Calculated properties

* rhombohedral LaAlO<sub>3</sub>, cobalt on the aluminum site, in its lowest form at each charge: DFT-r2SCAN (remark: rough, as the host's stress is far from linear; a doubtful electronic state; not checked against measurements) pressure derivative of the (+1/0) level position above the valence-band maximum 4 meV/GPa, pressure derivative of the (+1/0) level depth below the conduction-band minimum -10 meV/GPa